Calculated properties

Calculations on LaMgHfAs3 in P21/m with DFT-PBEsol yield a mean distance from the Mg site to its 8 nearest neighbours of 2.844 Å.